insertion channel of the gas-phase SiCl₂ + Al(CH₃)₃ reaction leading to Al(SiCl₂CH₃)(CH₃)₂; ωB97X-D3(BJ); partial charge on the product's aluminum atom (Hirshfeld scheme): 0.50 e; partial charge on the product's silicon atom (Hirshfeld scheme): 0.20 e
insertion channel of the gas-phase SiF₂ + Al(CH₃)₂Cl reaction leading to Al(SiClF₂)(CH₃)₂; ωB97X-D3(BJ); partial charge on the product's aluminum atom (Hirshfeld scheme): 0.53 e; partial charge on the product's silicon atom (Hirshfeld scheme): 0.33 e
gas-phase reaction Al(CH3CH(CH3)O)(CH3)2 + Si(O)(OSiH3)2 → Al(OSi(OSiH3)2(OCH(CH3)2))(CH3)2, second reactant: a molecular model of a silanone, which is an Si=O; surface modeled: silica; ωB97X-D3(BJ) (remark: the new group bends back onto the metal, which a surface may not allow); partial charge on the product's aluminum atom (Hirshfeld scheme): 0.55 e; Hirshfeld (stockholder) charge on the silicon atom at the site of reaction in the product: 0.59 e